Relaxed structures from a DFT study of these cases:
- N on C's site with added H near the interface of nitrided SiO2 on the polar faces of 4H-SiC
- N on C's site near the interface of nitrided SiO2 on the polar faces of 4H-SiC

They can include metastable forms and reference structures, such as a clean host or a free molecule. Learned potentials proposed many of the starting structures, and made any amorphous part.

A periodic cell (C82H3N14O62Si122, net moment 1 μB), relaxed in HSE06:
283
Lattice="11.0972 0 0 -0.4268 11.089 0 -0.4669 -0.38 26.8402" pbc="T T T"
C 7.991 0.7 0.561
C 2.033 2.061 0.73
C 3.289 7.292 0.706
C 0.206 7.944 0.694
C 10.132 2.939 0.82
C 6.338 6.518 0.766
N 5.009 1.377 0.948
C 1.216 5.059 0.885
N 8.375 8.786 0.911
N 5.407 9.566 0.893
N 10.546 10.969 0.92
N 7.097 3.608 0.994
N 4.196 4.284 0.996
N 9.249 5.823 1.03
N 2.452 10.249 0.963
Si 9.732 1.133 1.329
Si 5.027 7.854 1.306
Si 1.993 8.55 1.349
Si 10.047 9.286 1.316
Si 7.105 10.007 1.277
Si 1.58 0.324 1.379
Si 6.684 1.902 1.371
Si 3.762 2.588 1.386
Si 0.768 3.332 1.444
Si 2.947 5.517 1.445
Si 8.047 7.076 1.423
Si 4.141 10.758 1.387
Si 8.777 4.136 1.454
Si 5.844 4.778 1.456
Si -0.16 6.249 1.486
C 9.685 1.133 3.23
C 4.993 7.773 3.216
C 1.992 8.497 3.243
C 10.127 9.237 3.225
C 7.13 10.03 3.202
C 1.58 0.379 3.265
C 6.712 1.856 3.259
C 3.714 2.591 3.277
C 0.748 3.333 3.309
C 8.832 4.088 3.317
C 5.857 4.829 3.319
C 2.883 5.565 3.31
C -0.119 6.288 3.334
C 7.978 7.057 3.295
C 4.143 10.733 3.269
Si 6.277 0.14 3.893
Si 3.288 0.869 3.906
Si 0.301 1.604 3.898
Si 8.409 2.352 3.903
Si 5.428 3.089 3.912
Si 2.455 3.83 3.926
Si 10.549 4.561 3.936
Si 7.558 5.329 3.936
Si 4.584 6.063 3.92
Si 1.591 6.787 3.921
Si 9.69 7.538 3.919
Si 6.699 8.298 3.875
Si 3.71 9.005 3.878
Si 0.722 9.739 3.886
Si 8.84 10.486 3.86
C 6.276 0.137 5.791
C 3.29 0.872 5.798
C 0.301 1.607 5.787
C 8.413 2.35 5.793
C 5.433 3.093 5.798
C 2.448 3.834 5.807
C 10.549 4.569 5.813
C 7.557 5.324 5.813
C 4.58 6.063 5.805
C 1.588 6.79 5.808
C 9.688 7.537 5.804
C 6.694 8.281 5.78
C 3.711 9.003 5.782
C 0.727 9.735 5.781
C 8.837 10.478 5.764
Si 1.581 0.369 6.404
Si 9.691 1.108 6.4
Si 6.708 1.859 6.421
Si 3.728 2.6 6.417
Si 0.736 3.335 6.413
Si 8.833 4.083 6.412
Si 5.852 4.823 6.428
Si 2.876 5.563 6.422
Si -0.127 6.305 6.418
Si 7.978 7.05 6.424
Si 4.994 7.784 6.426
Si 2.008 8.513 6.424
Si 10.119 9.257 6.419
Si 7.128 9.998 6.411
Si 4.141 10.728 6.419
C 1.584 0.364 8.284
C 9.69 1.104 8.278
C 6.707 1.863 8.309
C 3.733 2.605 8.293
C 0.736 3.337 8.293
C 8.828 4.09 8.283
C 5.848 4.822 8.315
C 2.877 5.565 8.302
C -0.132 6.312 8.297
C 7.981 7.046 8.316
C 4.991 7.778 8.318
C 2.006 8.512 8.322
C 10.122 9.26 8.315
C 7.127 9.995 8.303
C 4.139 10.727 8.316
Si -0.116 -0.104 8.939
Si 7.986 0.629 8.935
Si 4.998 1.368 8.94
Si 2.035 2.08 8.887
Si 10.093 2.838 8.867
Si 7.132 3.593 8.938
Si 1.163 5.095 8.894
Si 9.267 5.806 8.935
Si 6.272 6.547 8.947
Si 8.411 8.773 8.941
Si 5.422 9.497 8.95
Si 4.144 4.328 8.951
Si 3.285 7.282 8.961
Si 0.298 8.024 8.959
Si 2.429 10.234 8.956
C 2.045 2.071 10.746
C 10.086 2.838 10.715
C -0.107 -0.096 10.843
C 7.988 0.635 10.83
C 4.995 1.369 10.831
C 7.139 3.601 10.831
C 1.165 5.111 10.756
C 9.272 5.803 10.835
C 6.276 6.549 10.839
C 8.413 8.782 10.831
C 5.414 9.488 10.848
C 4.147 4.33 10.857
C 3.272 7.276 10.877
C 0.292 8.024 10.881
C 2.421 10.225 10.873
Si 0.732 3.336 11.144
Si 9.707 1.146 11.433
Si 6.701 1.875 11.438
Si 8.866 4.065 11.437
Si 7.993 7.052 11.435
Si 1.598 0.4 11.501
Si 3.703 2.597 11.461
Si 5.863 4.826 11.477
Si 2.848 5.541 11.488
Si -0.126 6.281 11.488
Si 4.983 7.751 11.491
Si 1.993 8.505 11.466
Si 10.114 9.278 11.475
Si 7.12 10.002 11.451
Si 4.135 10.732 11.459
C 0.734 3.321 12.87
C 9.725 1.172 13.33
C 6.678 1.879 13.307
C 7.985 7.062 13.299
C 7.109 10.007 13.338
C 4.126 10.707 13.347
C 3.684 2.62 13.369
C 8.904 4.053 13.358
C 5.905 4.828 13.39
C 2.819 5.515 13.423
C -0.128 6.258 13.437
C 4.952 7.715 13.405
N 1.961 8.488 13.36
C 10.117 9.308 13.38
C 1.597 0.402 13.485
Si 6.249 0.152 13.945
Si 0.353 1.827 13.895
Si 8.403 2.356 13.918
Si 2.205 3.734 13.886
Si -0.372 4.374 13.896
Si 7.658 5.333 13.917
Si 9.665 7.583 13.934
Si 3.699 8.985 13.89
Si 8.805 10.557 13.941
Si 3.336 0.894 13.987
Si 5.419 3.126 13.986
Si 4.555 5.957 14.044
Si 6.684 8.267 13.969
Si 1.549 6.684 14.096
Si 0.684 9.767 14.065
C 0.733 3.285 15.185
H 6.686 8.256 15.449
O 7.951 5.454 15.532
O 3.424 8.916 15.487
O 3.635 0.967 15.616
O 8.383 2.188 15.557
O 8.542 10.736 15.575
N 6.293 0.409 15.686
N 5.371 3.103 15.748
O 4.538 5.669 15.687
N 9.502 7.776 15.654
N 0.736 9.408 15.782
N 1.624 6.792 15.852
Si 7.914 0.755 16.183
Si 5.049 1.466 16.281
H 0.717 3.256 16.273
Si 2.112 8.428 16.29
Si 8.977 6.327 16.419
Si 5.01 4.494 16.727
O 10.348 5.451 16.697
Si -0.628 8.776 16.675
Si 0.596 6.255 17.173
O 6.121 5.183 17.7
O 8.216 6.784 17.739
O 0.045 7.697 17.698
O 7.91 0.869 17.762
O 3.928 3.932 17.839
O 2.603 8.45 17.801
O 9.801 9.707 17.811
O 4.893 1.514 17.897
Si 6.875 6.351 18.517
O 1.149 5.662 18.598
Si 3.995 2.583 18.748
O 5.956 7.672 18.699
O 0.269 0.672 18.833
O 2.508 1.993 18.951
Si 10.015 10.478 19.211
Si 7.619 0.373 19.259
Si 2.463 8.865 19.343
O 6.02 10.338 19.304
O 2.058 10.427 19.362
Si 1.715 0.75 19.564
Si 5.529 8.842 19.736
O 8.991 -0.28 19.759
O 7.446 5.806 19.918
Si 0.679 6.38 20.021
O 3.939 8.782 19.977
O 7.422 1.714 20.132
O 10.142 6.208 20.114
O 1.425 7.841 20.061
O 4.614 2.775 20.219
O -0.375 9.833 20.559
Si 8.805 5.506 20.743
O 8.924 3.879 20.844
O 6.209 8.469 21.143
O 1.421 0.879 21.163
Si 7.916 2.699 21.328
O 1.19 5.679 21.392
Si 5.127 2.606 21.738
Si 0.21 10.696 21.828
O 6.544 3.38 21.874
O 5.447 1.073 22.172
O 8.567 6.107 22.213
O 7.62 10.416 22.158
O 8.638 1.836 22.495
Si 6.618 9.208 22.502
O 10.528 0.071 22.769
O 3.995 3.117 22.753
O 1.261 9.934 22.796
Si 8.97 0.334 23.003
Si 1.294 5.781 22.998
O 5.341 9.818 23.269
O 7.351 8.147 23.425
O 1.845 4.368 23.515
Si 7.736 6.596 23.488
O 2.336 6.92 23.459
Si 5.294 0.239 23.55
O 6.403 5.702 23.684
O -0.091 6.106 23.751
O 3.734 0.215 23.879
Si 3.19 3.663 24.031
Si 2.037 10.367 24.159
O 8.619 0.017 24.567
O 4.583 7.318 24.677
O 6.147 0.871 24.794
O 4.197 4.686 24.773
Si 5.292 5.868 24.835
O 8.646 6.533 24.8
Si 2.989 7.527 24.797
O 2.557 9.058 24.923
O 1.517 0.146 25.128
O 2.646 2.547 25.067
Si 10.129 6.047 25.11
O -0.046 2.17 25.231
O 8.282 2.361 25.367
Si 7.608 0.864 25.526
O 9.978 4.47 25.488
Si 1.431 1.662 25.693
Si 9.74 2.911 25.845
O 2.548 6.721 26.14
O -0.297 7.139 26.141
O 6.101 5.88 26.224
H 0.788 4.685 26.636

A periodic cell (C82H4N14O62Si122, charge -2), relaxed in r2SCAN:
284
Lattice="11.0972 0 0 -0.4268 11.089 0 -0.4669 -0.38 26.8402" pbc="T T T"
C 7.984 0.709 0.54
C 2.022 2.068 0.714
C 3.281 7.296 0.709
C 0.201 7.957 0.7
C 10.124 2.947 0.799
C 6.338 6.521 0.763
N 5.001 1.385 0.919
C 1.211 5.066 0.865
N 8.372 8.792 0.886
N 5.402 9.572 0.864
N 2.445 10.256 0.94
N 10.541 10.976 0.896
N 7.091 3.617 0.969
N 4.19 4.293 0.972
N 9.249 5.831 1.004
Si 9.727 1.141 1.315
Si 5.025 7.859 1.29
Si 1.988 8.559 1.344
Si 10.041 9.296 1.311
Si 7.101 10.013 1.26
Si 1.573 0.331 1.369
Si 6.677 1.91 1.354
Si 3.755 2.595 1.37
Si 0.759 3.34 1.433
Si 8.772 4.144 1.439
Si 5.839 4.783 1.447
Si 2.94 5.521 1.437
Si 8.048 7.083 1.413
Si 4.135 10.766 1.367
Si -0.162 6.257 1.478
C 9.682 1.141 3.211
C 6.708 1.863 3.239
C 4.991 7.777 3.197
C 1.988 8.504 3.232
C 10.123 9.246 3.215
C 7.129 10.035 3.18
C 4.139 10.74 3.245
C 1.575 0.386 3.25
C 3.709 2.598 3.259
C 0.743 3.341 3.294
C 8.83 4.095 3.299
C 5.852 4.833 3.306
C 2.878 5.568 3.296
C -0.122 6.293 3.321
C 7.978 7.062 3.281
Si 6.277 0.145 3.876
Si 3.285 0.876 3.895
Si 0.298 1.613 3.893
Si 8.407 2.36 3.893
Si 5.422 3.094 3.906
Si 2.451 3.834 3.925
Si 10.546 4.567 3.934
Si 7.555 5.333 3.93
Si 4.578 6.067 3.913
Si 1.589 6.791 3.917
Si 9.689 7.544 3.915
Si 6.697 8.304 3.865
Si 3.711 9.012 3.866
Si 0.72 9.748 3.882
Si 8.836 10.496 3.852
C 6.282 0.141 5.765
C 3.293 0.879 5.782
C 0.303 1.617 5.778
C 8.416 2.358 5.778
C 5.43 3.095 5.787
C 2.447 3.838 5.803
C 10.551 4.575 5.806
C 7.559 5.327 5.803
C 4.575 6.066 5.793
C 1.589 6.795 5.798
C 9.693 7.541 5.794
C 6.696 8.288 5.765
C 3.715 9.008 5.762
C 0.731 9.746 5.772
C 8.84 10.491 5.751
Si 1.585 0.384 6.409
Si 9.694 1.123 6.406
Si 6.712 1.861 6.413
Si 3.725 2.603 6.429
Si 0.736 3.342 6.431
Si 8.837 4.087 6.423
Si 5.849 4.827 6.426
Si 2.871 5.566 6.435
Si -0.122 6.307 6.429
Si 7.98 7.054 6.421
Si 4.994 7.786 6.422
Si 2.014 8.518 6.419
Si 10.12 9.267 6.412
Si 7.132 10.006 6.406
Si 4.149 10.734 6.403
C 1.592 0.384 8.281
C 9.699 1.122 8.278
C 6.715 1.86 8.285
C 3.729 2.604 8.302
C 0.736 3.346 8.303
C 8.832 4.091 8.286
C 5.841 4.825 8.297
C 2.868 5.562 8.31
C -0.124 6.313 8.3
C 7.981 7.051 8.297
C 4.991 7.776 8.306
C 2.018 8.518 8.3
C 10.124 9.271 8.291
C 7.136 10.002 8.289
C 4.156 10.73 8.281
Si -0.111 -0.093 8.937
Si 7.999 0.638 8.941
Si 5.012 1.365 8.932
Si 2.022 2.102 8.938
Si 10.107 2.854 8.919
Si 7.122 3.592 8.932
Si 1.158 5.085 8.948
Si 9.265 5.814 8.942
Si 6.275 6.543 8.943
Si 0.305 8.041 8.941
Si 8.418 8.776 8.934
Si 5.43 9.495 8.938
Si 2.449 10.247 8.928
Si 4.142 4.331 8.97
Si 3.283 7.276 8.972
C -0.097 -0.085 10.825
C 8.012 0.638 10.83
C 5.022 1.35 10.807
C 2.024 2.099 10.807
C 10.095 2.86 10.768
C 7.117 3.594 10.785
C 1.146 5.1 10.819
C 9.271 5.828 10.815
C 6.276 6.535 10.824
C 0.306 8.063 10.826
C 8.423 8.784 10.816
C 5.434 9.472 10.825
C 2.461 10.238 10.801
C 4.135 4.328 10.864
C 3.268 7.261 10.881
Si 6.724 1.88 11.447
Si 0.697 3.36 11.381
Si 7.989 7.05 11.437
Si 7.137 10.002 11.448
Si 4.168 10.717 11.443
Si 1.62 0.375 11.476
Si 9.737 1.163 11.472
Si 3.738 2.579 11.454
Si 8.832 4.093 11.471
Si 5.859 4.809 11.488
Si -0.123 6.34 11.471
Si 4.99 7.732 11.476
Si 2.005 8.53 11.457
Si 10.125 9.297 11.457
Si 2.824 5.516 11.573
C 0.771 3.255 13.129
N 2.033 8.654 13.209
C 6.751 1.858 13.311
C 3.82 2.504 13.314
C 8.739 4.083 13.255
C -0.204 6.424 13.329
C 7.969 7.081 13.296
C 7.135 9.998 13.329
C 4.185 10.654 13.332
C 1.673 0.285 13.397
C 9.786 1.17 13.368
C 5.858 4.834 13.398
H 10.252 5.516 13.441
C 4.939 7.69 13.374
C 10.13 9.34 13.361
C 2.811 5.389 13.502
Si 3.658 8.935 13.844
Si 6.29 0.15 13.923
Si 0.516 1.652 13.943
Si 8.498 2.438 13.927
Si 7.637 5.321 13.891
Si 9.648 7.647 13.925
Si 6.668 8.262 13.949
Si 8.827 10.576 13.932
Si 3.383 0.819 13.972
Si 5.485 3.094 13.958
Si 2.371 3.506 13.966
Si 0.779 9.669 13.973
Si 4.503 5.934 14.058
Si 1.223 5.853 14.435
Si 0.045 3.897 14.867
C 1.419 2.579 15.358
H 6.659 8.267 15.431
O 3.431 8.733 15.445
O 7.888 5.483 15.532
O 3.701 0.848 15.603
O 8.382 2.212 15.573
O 8.569 10.736 15.574
N 6.33 0.385 15.681
N 5.367 3.078 15.74
O 4.561 5.689 15.72
N 9.515 7.763 15.664
N 0.782 9.3 15.715
N 1.534 6.623 16.002
Si 7.944 0.767 16.161
Si 2.11 8.261 16.239
Si 5.076 1.428 16.263
H 1.654 2.285 16.373
Si 8.882 6.362 16.442
Si 5.008 4.474 16.711
Si -0.589 8.767 16.655
O 10.156 5.499 17.029
Si 0.486 6.235 17.322
O 6.097 5.138 17.747
O 8.037 6.947 17.681
O 9.867 9.789 17.749
O 7.927 0.865 17.755
O 3.907 3.912 17.821
O 0.023 7.742 17.78
O 2.61 8.359 17.775
O 4.895 1.488 17.892
Si 6.784 6.383 18.505
Si 3.984 2.563 18.715
O 1.101 5.646 18.722
O 5.783 7.641 18.738
O 0.17 0.761 18.926
O 2.491 1.982 18.938
Si 7.597 0.351 19.229
O 1.926 10.409 19.197
Si 9.986 10.486 19.191
Si 2.402 8.862 19.278
O 5.968 10.345 19.284
Si 1.674 0.752 19.535
Si 5.437 8.866 19.733
O 8.508 10.715 19.738
O 7.422 5.877 19.906
O 3.85 8.894 19.998
O 7.418 1.689 20.126
Si 0.644 6.418 20.09
O 1.409 7.868 20.109
O 4.589 2.761 20.202
O 10.103 6.286 20.182
O -0.405 9.824 20.547
Si 8.764 5.537 20.733
O 8.886 3.903 20.803
O 6.136 8.494 21.141
O 1.489 0.815 21.164
Si 7.898 2.707 21.295
O 1.161 5.686 21.441
Si 5.1 2.61 21.718
Si 0.203 10.67 21.81
O 6.521 3.382 21.854
O 7.584 10.435 22.149
O 5.422 1.077 22.165
O 8.528 6.075 22.232
O 8.63 1.86 22.477
Si 6.582 9.223 22.491
O 10.516 0.088 22.736
O 3.969 3.137 22.739
O 1.218 9.89 22.814
Si 8.956 0.351 22.979
Si 1.27 5.799 23.036
O 5.317 9.825 23.291
O 7.326 8.156 23.404
Si 5.265 0.251 23.547
Si 7.701 6.601 23.488
O 2.334 6.933 23.469
O 1.81 4.383 23.571
O 6.363 5.707 23.67
O -0.123 6.149 23.759
O 3.697 0.225 23.857
Si 3.17 3.665 24.033
Si 2.011 10.362 24.155
O 8.606 0.032 24.547
O 4.577 7.328 24.71
O 6.122 0.892 24.785
O 4.178 4.686 24.782
Si 5.275 5.866 24.842
O 8.603 6.547 24.81
Si 2.981 7.539 24.809
O 2.564 9.074 24.937
O 1.485 0.141 25.12
O 2.643 2.527 25.054
Si 10.092 6.065 25.114
O -0.059 2.178 25.205
O 8.264 2.376 25.344
Si 7.592 0.876 25.513
O 9.958 4.478 25.458
Si 1.414 1.661 25.685
Si 9.725 2.92 25.828
O 2.511 6.714 26.129
O -0.315 7.161 26.126
O 6.118 5.861 26.21
H 0.788 4.695 26.615

A periodic cell (C82H4N14O62Si122), relaxed in r2SCAN:
284
Lattice="11.0972 0 0 -0.4268 11.089 0 -0.4669 -0.38 26.8402" pbc="T T T"
C 7.984 0.7 0.546
C 2.026 2.058 0.713
C 3.286 7.288 0.697
C 0.208 7.947 0.689
C 10.128 2.938 0.798
C 6.34 6.514 0.757
N 5.004 1.376 0.925
C 1.214 5.057 0.865
N 8.374 8.784 0.889
N 5.404 9.565 0.868
N 2.449 10.248 0.942
N 10.542 10.97 0.898
N 7.093 3.607 0.972
N 4.192 4.284 0.974
N 9.249 5.823 1.008
Si 9.728 1.134 1.31
Si 5.027 7.852 1.284
Si 1.993 8.55 1.335
Si 10.045 9.287 1.298
Si 7.103 10.005 1.257
Si 1.576 0.323 1.362
Si 6.679 1.902 1.353
Si 3.757 2.588 1.364
Si 0.763 3.331 1.427
Si 8.775 4.135 1.433
Si 5.841 4.776 1.438
Si 2.943 5.514 1.429
Si 8.048 7.075 1.407
Si 4.138 10.757 1.363
Si -0.159 6.249 1.469
C 9.682 1.132 3.214
C 6.709 1.856 3.243
C 4.993 7.771 3.2
C 1.992 8.496 3.232
C 10.125 9.237 3.211
C 7.128 10.027 3.186
C 1.577 0.377 3.251
C 3.711 2.59 3.26
C 0.745 3.332 3.293
C 8.83 4.087 3.299
C 5.854 4.827 3.304
C 2.881 5.562 3.296
C -0.12 6.286 3.319
C 7.979 7.055 3.281
C 4.141 10.732 3.251
Si 8.837 10.485 3.847
Si 6.277 0.139 3.878
Si 3.286 0.868 3.893
Si 0.299 1.603 3.886
Si 8.406 2.352 3.89
Si 5.425 3.088 3.901
Si 2.452 3.828 3.916
Si 10.546 4.559 3.924
Si 7.556 5.327 3.924
Si 4.582 6.061 3.908
Si 1.59 6.785 3.91
Si 9.689 7.537 3.908
Si 6.698 8.296 3.863
Si 3.709 9.004 3.865
Si 0.721 9.737 3.875
C 6.278 0.137 5.778
C 3.289 0.872 5.787
C 0.299 1.605 5.778
C 8.411 2.35 5.783
C 5.43 3.092 5.79
C 2.446 3.834 5.801
C 10.547 4.566 5.802
C 7.556 5.322 5.805
C 4.578 6.062 5.797
C 1.586 6.789 5.8
C 9.687 7.535 5.794
C 6.692 8.28 5.773
C 3.71 9.002 5.773
C 0.726 9.734 5.774
C 8.836 10.478 5.755
Si 1.581 0.369 6.4
Si 9.688 1.109 6.393
Si 6.707 1.858 6.415
Si 3.726 2.599 6.414
Si 0.734 3.332 6.411
Si 8.832 4.082 6.408
Si 5.85 4.822 6.423
Si 2.874 5.564 6.421
Si -0.13 6.3 6.41
Si 7.977 7.048 6.42
Si 4.991 7.782 6.421
Si 2.006 8.512 6.422
Si 10.117 9.256 6.413
Si 7.129 9.997 6.405
Si 4.144 10.729 6.406
C 1.585 0.363 8.28
C 9.688 1.104 8.272
C 6.706 1.862 8.307
C 3.731 2.603 8.294
C 0.735 3.333 8.292
C 8.826 4.087 8.282
C 5.845 4.82 8.313
C 2.875 5.566 8.305
C -0.135 6.304 8.286
C 7.978 7.043 8.314
C 4.986 7.777 8.318
C 2.003 8.513 8.321
C 10.118 9.257 8.308
C 7.128 9.994 8.3
C 4.147 10.729 8.298
Si -0.119 -0.105 8.937
Si 7.987 0.628 8.935
Si 4.997 1.367 8.938
Si 2.032 2.075 8.899
Si 10.093 2.836 8.871
Si 7.13 3.592 8.938
Si 1.16 5.09 8.894
Si 9.265 5.803 8.933
Si 6.268 6.546 8.946
Si 0.291 8.015 8.95
Si 8.411 8.771 8.945
Si 5.422 9.496 8.944
Si 2.442 10.239 8.943
Si 4.141 4.327 8.952
Si 3.277 7.287 8.975
C 10.084 2.836 10.724
C -0.123 -0.09 10.833
C 7.985 0.634 10.836
C 4.994 1.372 10.838
C 2.038 2.056 10.758
C 7.136 3.598 10.836
C 1.161 5.097 10.758
C 9.265 5.799 10.84
C 6.266 6.544 10.844
C 8.414 8.778 10.836
C 5.419 9.485 10.848
C 2.467 10.245 10.837
C 4.141 4.331 10.864
C 3.248 7.297 10.898
C 0.264 7.99 10.854
Si 0.734 3.321 11.162
Si 9.708 1.142 11.442
Si 6.698 1.873 11.445
Si 8.863 4.064 11.443
Si 7.985 7.051 11.438
Si 1.586 0.349 11.529
Si 3.693 2.596 11.465
Si 5.86 4.821 11.482
Si 2.837 5.55 11.489
Si -0.124 6.268 11.482
Si 4.973 7.755 11.487
Si 1.919 8.569 11.516
Si 10.132 9.284 11.493
Si 7.123 9.996 11.456
Si 4.15 10.731 11.452
H 0.823 9.722 12.251
C 0.731 3.328 12.89
C 9.722 1.168 13.349
C 6.677 1.878 13.318
C 7.986 7.048 13.307
C 7.095 10.008 13.348
C 3.69 2.611 13.382
C 8.901 4.053 13.368
C 5.902 4.826 13.401
C 2.829 5.501 13.434
C -0.116 6.275 13.448
C 4.963 7.713 13.417
N 2.038 8.403 13.421
C 10.053 9.294 13.407
C 4.111 10.695 13.355
C 1.598 0.452 13.534
Si 0.354 1.845 13.927
Si 8.404 2.356 13.936
Si 2.211 3.729 13.902
Si -0.372 4.387 13.913
Si 7.657 5.326 13.936
Si 3.711 8.966 13.939
Si 0.698 9.745 13.942
Si 6.243 0.153 13.956
Si 3.325 0.895 14.028
Si 5.42 3.124 13.999
Si 9.653 7.581 13.969
Si 6.697 8.262 13.977
Si 8.786 10.551 13.962
Si 4.557 5.953 14.064
Si 1.578 6.688 14.111
C 0.73 3.318 15.215
H 6.698 8.252 15.459
O 3.468 8.934 15.539
O 8.379 2.194 15.578
O 7.946 5.451 15.554
O 8.538 10.738 15.598
N 6.291 0.407 15.701
O 3.639 0.967 15.652
O 4.554 5.683 15.707
N 9.489 7.77 15.68
N 0.737 9.394 15.729
N 5.375 3.105 15.764
N 1.65 6.79 15.868
Si 7.912 0.758 16.206
Si 5.055 1.468 16.31
H 0.716 3.301 16.304
Si 2.113 8.452 16.292
Si 8.98 6.321 16.447
Si 5.014 4.497 16.744
O 10.357 5.451 16.716
Si -0.611 8.787 16.662
Si 0.611 6.261 17.183
O 6.127 5.172 17.725
O 0.051 7.707 17.7
O 7.903 0.878 17.784
O 3.916 3.939 17.843
O 8.226 6.772 17.774
O 2.585 8.476 17.814
O 9.812 9.723 17.798
O 4.903 1.523 17.927
Si 6.874 6.349 18.54
O 1.163 5.669 18.61
O 5.953 7.675 18.699
O 0.278 0.68 18.848
Si 4.001 2.601 18.77
O 2.516 2.012 18.999
Si 10.022 10.478 19.208
Si 7.621 0.376 19.285
O 6.017 10.343 19.331
Si 2.461 8.876 19.361
O 2.075 10.445 19.395
Si 1.718 0.763 19.594
Si 5.529 8.838 19.748
O 8.571 10.805 19.769
O 7.433 5.808 19.95
Si 0.682 6.386 20.028
O 3.939 8.776 19.994
O 10.141 6.221 20.114
O 1.425 7.85 20.083
O 7.432 1.722 20.156
O 4.646 2.821 20.227
O -0.37 9.814 20.551
Si 8.808 5.52 20.757
O 8.937 3.892 20.867
O 6.218 8.447 21.149
O 1.405 0.875 21.194
Si 7.935 2.705 21.352
O 1.194 5.665 21.39
Si 5.142 2.617 21.749
Si 0.207 10.667 21.832
O 6.565 3.379 21.918
O 5.444 1.07 22.153
O 8.58 6.136 22.224
O 7.584 10.434 22.154
O 8.675 1.835 22.506
Si 6.602 9.208 22.506
O 10.519 0.012 22.783
O 3.997 3.119 22.758
O 1.267 9.898 22.791
Si 8.968 0.32 23.007
Si 1.297 5.784 22.996
O 5.308 9.807 23.259
O 2.349 6.924 23.444
O 7.346 8.168 23.448
Si 5.278 0.238 23.534
O 1.839 4.372 23.536
Si 7.733 6.613 23.493
O 6.397 5.711 23.663
O -0.095 6.123 23.734
O 3.715 0.229 23.859
Si 3.189 3.663 24.038
Si 2.036 10.357 24.151
O 8.612 0.002 24.571
O 4.591 7.321 24.695
O 6.134 0.871 24.778
O 4.2 4.684 24.78
Si 5.298 5.865 24.829
O 8.637 6.536 24.81
Si 2.994 7.526 24.791
O 2.576 9.062 24.928
O 1.504 0.132 25.116
O 2.647 2.536 25.066
Si 10.127 6.049 25.095
O -0.055 2.157 25.205
O 8.269 2.362 25.346
Si 7.596 0.862 25.514
O 9.979 4.466 25.458
Si 1.423 1.652 25.677
Si 9.732 2.908 25.82
O 2.527 6.704 26.119
O -0.286 7.143 26.118
O 6.133 5.864 26.207
H 0.792 4.684 26.615
